CdCN₂ in R3̄m, No. 166 (-1.6% biaxial strain in the (0001) plane) was studied in HSE06, where its calculated band gap equals 3.62 eV.